Ag4Bi3SbO4S4 [I4mm] by vdW-DF-cx (remark: doubtful: it includes the strain energy of another functional's geometry) → heat of formation -0.81 eV/atom
C$_{6}$H$_{6}$S$_{6}$ [P2$_{1}$/c] by optPBE-vdW (remark: doubtful: it includes the strain energy of another functional's geometry) → heat of formation 0.04 eV/atom
ZnWSi$_{2}$ [I$\bar{4}$m2] by optB88-vdW → heat of formation 0.34 eV/atom
Rb2GeBr2I2 [I4/mmm] by AM05 (remark: doubtful: it includes the strain energy of another functional's geometry) → heat of formation -1.20 eV/atom
MgNb$_{4}$C$_{2}$As [P$\bar{6}$m2] by r²SCAN → heat of formation -0.58 eV/atom
In$_{8}$N$_{3}$As$_{4}$Sb [P3m1] by LDA (remark: doubtful: it includes the strain energy of another functional's geometry) → heat of formation 0.00 eV/atom
Cu$_{6}$RuNi [P4/mmm] by PET-OMat-S (machine-learned potential) → heat of formation 0.16 eV/atom
Ni$_{7}$Pt$_{3}$Fe$_{2}$ [C2/m] by HSE → heat of formation -0.38 eV/atom
CoWTaTi [F$\bar{4}$3m] by RPA@r²SCAN → heat of formation -0.09 eV/atom
PdMn$_{2}$Ti$_{3}$ [P4/mmm] by r²SCAN → heat of formation -0.33 eV/atom
AuCu$_{2}$Ba$_{4}$ [P1], P1 ordering by BEEF-vdW (remark: doubtful: it includes the strain energy of another functional's geometry) → heat of formation -0.23 eV/atom
C$_{22}$H$_{15}$I$_{2}$O$_{6}$P [P1] by HSE06+D3(BJ) (remark: doubtful: it includes the strain energy of another functional's geometry) → heat of formation -0.26 eV/atom
GaBaSiF [P4/nmm] by HSE (remark: doubtful: it includes the strain energy of another functional's geometry) → heat of formation -1.68 eV/atom
AgPd$_{3}$Hf$_{2}$ [P4mm] by rMS-RPBEl → heat of formation -0.71 eV/atom
TaLiO$_{2}$ [R3m] by RPA@r²SCAN (remark: doubtful: it includes the strain energy of another functional's geometry) → heat of formation -2.55 eV/atom
CrCo3 [Pm-3m] by LDA → heat of formation -0.04 eV/atom
PbIn$_{2}$Zr$_{5}$ [I4/mmm] by GGA-PBEsol → heat of formation -0.31 eV/atom
Sn$_{2}$IrU [Immm] by GGA-PBEsol → heat of formation -0.11 eV/atom
Co$_{2}$Mg$_{2}$Si$_{3}$ [C2/m] by GGA-PBEsol → heat of formation -0.45 eV/atom
AgCuF3 [Pm-3m] by RPA@r²SCAN → heat of formation -1.34 eV/atom
Ag$_{2}$BeSiTe$_{3}$S [P1] by GGA-PBEsol → heat of formation -0.20 eV/atom
Ru3Ni3GeSi5 [P4mm] by PET-OMat-S (machine-learned potential) → heat of formation -0.41 eV/atom
Sn$_{2}$ZnNiU$_{2}$ [P$\bar{6}$m2] by HSE (remark: doubtful: it includes the strain energy of another functional's geometry) → heat of formation -0.32 eV/atom
C4H9NO4Se [Pc] by rVV10 → heat of formation -0.61 eV/atom